Simulation summary

[GGA-PBE] Zn6TeSO4 (space group Cm, monoclinic): crystal density = 5.479 g/cm^3, average nearest-neighbor distance = 2.103 Å, unit-cell parameter a = 6.098 Å, lattice parameter b = 10.71 Å, c-axis length = 5.717 Å, lattice parameter β (conventional cell) = 90.04 deg
[r²SCAN+D3(BJ)] BiSb3Se3Te3 (space group Cm, monoclinic): crystal density = 6.522 g/cm^3, average nearest-neighbor distance = 2.884 Å, unit-cell parameter a = 20.17 Å, lattice parameter b = 4.186 Å, c-axis length = 7.249 Å, lattice parameter β (conventional cell) = 96.63 deg
[GGA-PBE] indium aluminum gallium arsenide In9Al2GaAs12 (space group Cm, monoclinic): crystal density = 5.062 g/cm^3, average nearest-neighbor distance = 2.602 Å, unit-cell parameter a = 7.442 Å, lattice parameter b = 12.89 Å, c-axis length = 14.28 Å, lattice parameter β (conventional cell) = 100.0 deg
[GGA-PBE] TaTi2Ge2Si4 (space group P2, monoclinic): crystal density = 6.598 g/cm^3, average nearest-neighbor distance = 2.590 Å, unit-cell parameter a = 4.812 Å, lattice parameter b = 6.685 Å, c-axis length = 4.818 Å, lattice parameter β (conventional cell) = 119.8 deg
[GGA-PBE] In2GaAsP2 (space group P4mm, tetragonal): crystal density = 5.542 g/cm^3, average nearest-neighbor distance = 2.582 Å, unit-cell parameter a = 3.907 Å, c-axis length = 8.560 Å, average distance between In and its 6 nearest neighbours = 2.849 Å, average distance between Ga and its 6 nearest neighbours = 2.873 Å
[GGA-PBEsol] In2GaAlSb3As (space group Pmm2): crystal density = 5.281 g/cm^3, average nearest-neighbor distance = 2.628 Å, unit-cell parameter a = 4.399 Å, lattice parameter b = 8.837 Å, c-axis length = 6.200 Å, average distance between Sb and its 4 nearest neighbours = 2.733 Å
[GGA-PBE] intermetallic Co3Ir (space group Imm2, orthorhombic): crystal density = 12.82 g/cm^3, average nearest-neighbor distance = 2.532 Å, unit-cell parameter a = 2.605 Å, lattice parameter b = 8.254 Å, c-axis length = 4.446 Å, average distance between Co and its 12 nearest neighbours = 2.566 Å
[GGA-PBEsol] scandium aluminum oxide Sc3AlO6 (space group R3, rhombohedral): crystal density = 4.004 g/cm^3, average nearest-neighbor distance = 1.971 Å, unit-cell parameter a = 5.185 Å, c-axis length = 13.78 Å, average distance between Sc and its 6 nearest neighbours = 2.115 Å, average distance between Al and its 6 nearest neighbours = 1.945 Å
[PBE+D3(BJ)] As2Sb2SeS2Te3 (space group P-1, triclinic): crystal density = 5.811 g/cm^3, average nearest-neighbor distance = 2.637 Å, unit-cell parameter a = 7.981 Å, lattice parameter b = 8.005 Å, c-axis length = 9.722 Å, average distance between S and its 3 nearest neighbours = 2.640 Å
[GGA-PBEsol] AlIn4As3Sb2 (space group Cm): crystal density = 5.393 g/cm^3, average nearest-neighbor distance = 2.609 Å, unit-cell parameter a = 14.45 Å, lattice parameter b = 4.375 Å, c-axis length = 10.71 Å, lattice parameter β (conventional cell) = 119.7 deg
[LDA] lanthanum bismuth selenide LaBi3Se4 (space group Pm-3m, cubic): crystal density = 8.068 g/cm^3, average nearest-neighbor distance = 3.030 Å, unit-cell parameter a = 6.061 Å, average distance between Bi and its 6 nearest neighbours = 3.030 Å
[GGA-PBE] Al6AsPN4 (space group Cm, monoclinic): crystal density = 3.315 g/cm^3, average nearest-neighbor distance = 2.006 Å, unit-cell parameter a = 5.834 Å, lattice parameter b = 10.29 Å, c-axis length = 5.404 Å, lattice parameter β (conventional cell) = 90.09 deg
[r²SCAN] Al3GaAs2Sb2 (space group Pm): crystal density = 4.336 g/cm^3, average nearest-neighbor distance = 2.526 Å, unit-cell parameter a = 7.255 Å, lattice parameter b = 4.191 Å, c-axis length = 13.92 Å, lattice parameter β (conventional cell) = 100.0 deg
[GGA-PBE] HfZrSiGeO8 (space group I-4, tetragonal): crystal density = 6.682 g/cm^3, average nearest-neighbor distance = 1.799 Å, unit-cell parameter a = 4.832 Å, c-axis length = 10.61 Å, average distance between Ge and its 4 nearest neighbours = 1.786 Å, average distance between Si and its 4 nearest neighbours = 1.675 Å
[GGA-PBE] zinc-blende SiGe (space group F-43m): crystal density = 3.817 g/cm^3, average nearest-neighbor distance = 2.423 Å, average distance between Ge and its 4 nearest neighbours = 2.423 Å, average distance between Si and its 4 nearest neighbours = 2.423 Å
[GGA-PBEsol] Ba4CdSnAs4 (space group Cm): crystal density = 5.595 g/cm^3, average nearest-neighbor distance = 2.905 Å, unit-cell parameter a = 19.94 Å, lattice parameter b = 4.425 Å, lattice parameter β (conventional cell) = 91.51 deg, average distance between Cd and its 4 nearest neighbours = 2.876 Å
[r²SCAN] SnSi2Ge5 (space group P-42m, tetragonal): crystal density = 4.774 g/cm^3, average nearest-neighbor distance = 2.454 Å, unit-cell parameter a = 5.716 Å, c-axis length = 5.728 Å, average distance between Si and its 4 nearest neighbours = 2.430 Å, average distance between Sn and its 4 nearest neighbours = 2.580 Å
[r²SCAN] Cd3TeSSe (space group Cm, monoclinic): crystal density = 5.384 g/cm^3, average nearest-neighbor distance = 2.629 Å, unit-cell parameter a = 16.20 Å, lattice parameter b = 4.385 Å, c-axis length = 10.38 Å, lattice parameter β (conventional cell) = 105.5 deg
[GGA-PBEsol] indium gallium aluminum oxide InGaAl2O6 (space group R3, rhombohedral): crystal density = 5.720 g/cm^3, average nearest-neighbor distance = 1.911 Å, unit-cell parameter a = 5.022 Å, c-axis length = 13.34 Å, average distance between Ga and its 6 nearest neighbours = 2.015 Å, average distance between In and its 6 nearest neighbours = 2.180 Å
[GGA-PBEsol] intermetallic Co4Ag3Pd (space group R-3m, rhombohedral): crystal density = 10.27 g/cm^3, average nearest-neighbor distance = 2.665 Å, unit-cell parameter a = 5.330 Å, c-axis length = 13.12 Å, average distance between Ag and its 12 nearest neighbours = 2.670 Å, average distance between Pd and its 12 nearest neighbours = 2.670 Å
[r²SCAN] SrMgC2O6 (space group Pmc21): crystal density = 3.441 g/cm^3, average nearest-neighbor distance = 1.490 Å, unit-cell parameter a = 5.053 Å, lattice parameter b = 6.494 Å, c-axis length = 6.821 Å, average distance between Mg and its 7 nearest neighbours = 2.266 Å
[GGA-PBE] Hf4C2N (space group F222, orthorhombic): crystal density = 12.79 g/cm^3, average nearest-neighbor distance = 2.261 Å, average distance between N and its 6 nearest neighbours = 2.304 Å, average distance between C and its 6 nearest neighbours = 2.286 Å
[GGA-PBEsol] AlIn2B3N6 (space group P31m): crystal density = 5.367 g/cm^3, average nearest-neighbor distance = 1.682 Å, unit-cell parameter a = 5.158 Å, c-axis length = 5.010 Å, average distance between Al and its 4 nearest neighbours = 1.846 Å, average distance between In and its 4 nearest neighbours = 2.061 Å
[GGA-PBE] gadolinium lutetium scandium oxide Gd4LuSc3O12 (space group P-1, triclinic): crystal density = 7.175 g/cm^3, average nearest-neighbor distance = 2.147 Å, unit-cell parameter a = 5.545 Å, lattice parameter b = 5.814 Å, c-axis length = 8.119 Å, average distance between Sc and its 6 nearest neighbours = 2.128 Å
[GGA-PBEsol] ZnCdSeTe (space group Cm, monoclinic): crystal density = 5.713 g/cm^3, average nearest-neighbor distance = 2.552 Å, unit-cell parameter a = 7.411 Å, lattice parameter b = 12.85 Å, c-axis length = 7.040 Å, lattice parameter β (conventional cell) = 90.04 deg
[GGA-PBEsol] nickel ruthenium silicide NiRu3Si8 (space group Pm-3m, cubic): crystal density = 5.631 g/cm^3, average nearest-neighbor distance = 2.345 Å, unit-cell parameter a = 5.572 Å, average distance between Ni and its 8 nearest neighbours = 2.310 Å, average distance between Ru and its 8 nearest neighbours = 2.449 Å
[GGA-PBEsol] zirconium tantalum oxide ZrTaO4 (space group I41md, tetragonal): crystal density = 7.596 g/cm^3, average nearest-neighbor distance = 2.028 Å, unit-cell parameter a = 6.866 Å, c-axis length = 6.235 Å, average distance between Ta and its 6 nearest neighbours = 2.023 Å
[GGA-PBE] Pd2SiGe (space group P21): crystal density = 8.269 g/cm^3, average nearest-neighbor distance = 2.503 Å, unit-cell parameter a = 4.967 Å, lattice parameter b = 4.731 Å, c-axis length = 5.390 Å, lattice parameter β (conventional cell) = 96.29 deg
[GGA-PBE] cadmium magnesium oxide CdMg2O3 (space group Cm, monoclinic): crystal density = 4.239 g/cm^3, average nearest-neighbor distance = 2.025 Å, unit-cell parameter a = 12.37 Å, lattice parameter b = 3.389 Å, c-axis length = 8.025 Å, lattice parameter β (conventional cell) = 103.2 deg
[GGA-PBEsol] Sn6MgZnO8 (space group P1): crystal density = 5.648 g/cm^3, average nearest-neighbor distance = 2.091 Å, unit-cell parameter a = 5.942 Å, lattice parameter b = 5.990 Å, c-axis length = 7.902 Å, average distance between Zn and its 4 nearest neighbours = 2.002 Å
[GGA-PBE] barium strontium hafnium oxide BaSrHf2O6 (space group P4/mmm, tetragonal): crystal density = 7.716 g/cm^3, average nearest-neighbor distance = 2.261 Å, unit-cell parameter a = 5.910 Å, c-axis length = 4.177 Å, average distance between Hf and its 6 nearest neighbours = 2.089 Å
[r²SCAN] Au2Pb (space group I41/amd): crystal density = 15.35 g/cm^3, average distance between Pb and its 16 nearest neighbours = 3.371 Å